Simulation summary

A phosphorus interstitial (P_{i}) in Ni3Si (trinickel silicide) (Pm-3m, no. 221) (alternative low-energy site, P coordinated by 8 Ni and 2 Si, 1.01 Å from the nearest ideal Ni position, with host Ni displaced off-lattice) was studied in r2SCAN+rVV10 on rescaled r2SCAN geometries (remark: not checked against measurements; the small cell strains the interstitial, raising its energy), where its relative energy E_rel with respect to the site most favoured by r2SCAN (P with 6 Ni and 2 Si neighbours, no zero-point correction) equals 0.04 eV.
Within r2SCAN+rVV10 on rescaled r2SCAN geometries, a helium interstitial (He_{i}) in NiAl (nickel monoaluminide) (Pm-3m, no. 221) (additional low-energy He_i geometry, neighbours Ni ×2 and Al ×4, nearest pristine-lattice Ni site at 1.43 Å) (remark: not checked against measurements) is found to have a relative energy E_rel with respect to the site most favoured by r2SCAN (He with 1 Ni and 1 Al neighbours, no zero-point correction) of 0.02 eV.
Within DFT (r2SCAN), a carbon interstitial (C_{i}) in Ta2N (ditantalum nitride) (P-31m, no. 162) (another low site, C next to 6 Ta, host N displaced off the lattice sites, 2.14 Å from the nearest ideal Ta site) (remark: not checked against measurements; the lowest interstitial has a host atom off its site, which may take a high barrier to reach) is found to have an energy above the r2SCAN most stable configuration, 6-fold Ta-coordinated C with host N shifted from its lattice positions, ZPE not included of 0.07 eV.
A boron interstitial (B_{i}) in Ni2Al3 (P-3m1, no. 164) (other low-energy position, B in place of a host Ni pushed off-site, B neighbors Al ×8 and Ni ×3, B offset 0.23 Å from the nearest regular Ni lattice site) was studied in DFT (r2SCAN) (remark: not checked against measurements; the lowest interstitial has a host atom off its site, which may take a high barrier to reach), where its energy relative to the most stable r2SCAN site (B with 8 Al and 3 Ni neighbors, host Ni displaced off the lattice sites) excluding zero-point energy equals 0.07 eV.
Within r2SCAN+rVV10 on rescaled r2SCAN geometries, a helium interstitial (He_{i}) in Al (aluminum) (Fm-3m, no. 225) (another low-energy configuration, He with 4 neighboring Al, 1.72 Å from the closest Al site of the perfect crystal) (remark: not checked against measurements) is found to have an energy relative to the most stable r2SCAN site (He with 6 Al neighbors) excluding zero-point energy of 0.11 eV.
A phosphorus interstitial (P_{i}) in NiSi (nickel monosilicide) (Pnma, no. 62) (metastable kick-out configuration, P on an Ni site with the Ni atom pushed out, 3 Ni and 4 Si neighbours, Ni relaxed off-lattice, 0.54 Å from nearest ideal Ni site) was studied in DFT (r2SCAN) (remark: not checked against measurements; the lowest interstitial has a host atom off its site, which may take a high barrier to reach), where its E − E_min, E_min being r2SCAN's most stable P site (5 Ni and 2 Si neighbours, one Si on an Ni site, host Ni off its ideal sites), without zero-point correction equals 0.01 eV.
Within PBEsol on rescaled r2SCAN geometries, interstitial He in Mo3Al (Pm-3n) (another low site, He next to 3 Mo and 1 Al, 1.68 Å from the nearest ideal Al site) (remark: not checked against measurements) is found to have a relative energy E_rel with respect to the site most favoured by r2SCAN (He with 3 Mo and 2 Al neighbours, no zero-point correction) of 0.21 eV.
A sulfur interstitial (S_{i}) in TiSi2 (titanium disilicide) (Cmcm, no. 63) (alternative low-energy site, S coordinated by 2 Si and 3 Ti, 1.13 Å from the nearest ideal Si position, with host Si displaced off-lattice) was studied in RPBE on rescaled r2SCAN geometries (remark: not checked against measurements), where its relative energy E_rel with respect to the site most favoured by r2SCAN (S with 3 Si and 2 Ti neighbours, no zero-point correction) equals -0.01 eV.
Within RPBE on rescaled r2SCAN geometries, a boron interstitial (B_{i}) in Ta2C (tantalum hemicarbide) (P-3m1, no. 164) (other low-energy position, B in place of a host C pushed off-site, B neighbors Ta ×6 and C ×1, B offset 0.11 Å from the nearest regular C lattice site) (remark: not checked against measurements) is found to have a relative energy E_rel with respect to the site most favoured by r2SCAN (B with 6 Ta and 2 C neighbours, no zero-point correction) of 0.09 eV.
Within PBEsol on rescaled r2SCAN geometries, a sulfur interstitial (S_{i}) in MoN (molybdenum mononitride) (Pnma, no. 62) (other low-energy position, S in place of a host N pushed off-site, S neighbors Mo ×6 and N ×7, S offset 0.08 Å from the nearest regular N lattice site) (remark: not checked against measurements; the small cell strains the interstitial, raising its energy) is found to have an energy relative to the most stable r2SCAN site (S with 6 Mo and 7 N neighbors, host N displaced off the lattice sites) excluding zero-point energy of 0.42 eV.